Computed values

- Sn2GeSe3 in P3m1, (11-20) surface, 6.2 Å film: r²SCAN ionization energy 4.87 eV
- BaRuPtO₆(112̄0) slab in P312, thickness t = 5.3 Å: r²SCAN+rVV10 ionization energy 6.14 eV
- Sr₃SiO(100) slab in Pnma, thickness t = 3.5 Å: r²SCAN+rVV10 ionization energy 2.55 eV
- Ba₂BiNbO₆(010) slab in C2/m, thickness t = 12.0 Å: LDA ionization energy 5.19 eV
- In₄GaP₅(100) slab in I4̄, thickness t = 18.3 Å: optB88-vdW ionization energy 4.56 eV
- CuSnBiTe3 in P21/m, (110) surface, 7.7 Å film: HSE ionization energy 4.92 eV
- GeSi₃(001) slab in Pmmn, H-terminated 10.9 Å slab: LDA ionization energy 4.94 eV
- K₂CdSbH(010) slab in P2₁/m, thickness t = 9.6 Å: r²SCAN ionization energy 3.48 eV
- In₂SeS in Imm2, sheet, 2L: HISS ionization energy 6.67 eV
- SrTl₂O₂ in R3̄m, sheet, 2L: vdW-DF3-opt2 ionization energy 5.20 eV
- lanthanum tantalate(101) slab in I4₁/a, thickness t = 14.6 Å: r²SCAN ionization energy 5.48 eV
- SrLaAuGe(110) slab in F4̄3m, thickness t = 5.3 Å: BEEF-vdW ionization energy 3.15 eV
- Sr2HfPbO6 in P21/c, (010) surface, 8.8 Å film: HSE ionization energy 6.98 eV
- Ba₄SiCl₄(010) slab in C2/m, thickness t = 9.3 Å: r²SCAN ionization energy 2.35 eV
- Rb₃Na₂AuSb₂(112̄0) slab in R3̄m, thickness t = 11.5 Å: r²SCAN+D4 ionization energy 2.69 eV
- MgCu₂SiSe₄(100) slab in I4̄2m, thickness t = 11.3 Å: GAM ionization energy 5.59 eV
- MnCoO4 in Imma, (110) surface, 6.0 Å film: HISS (remark: doubtful: this k-mesh is coarse for a metal) ionization energy 7.53 eV
- YO₂(010) slab in C2/m, thickness t = 5.6 Å: LAK ionization energy 3.94 eV
- ZrSnSe₄ in P2/c, sheet, 1 ML: HSEsol (remark: doubtful: this k-mesh is coarse for a metal) ionization energy 6.60 eV
- alpha-PbO2-type magnesium fluoride(010) slab, thickness t = 5.6 Å: WC ionization energy 8.38 eV
- MgY₂F₈(010) slab in C2/m, thickness t = 10.5 Å: r²SCAN ionization energy 8.70 eV
- Pb₂CdSnSe₄(112̄0) slab in R3m, thickness t = 6.3 Å: GGA-PBEsol ionization energy 4.54 eV
- Rb2NiSb2, (100) film, about 7 Å thick (on the ordered crystal's own axes), with P for the outermost Sb: HSE12 ionization energy 2.53 eV
- Cd₃O₂Cl₂(001) slab in P2₁/c, thickness t = 8.9 Å: rMGGAC ionization energy 6.62 eV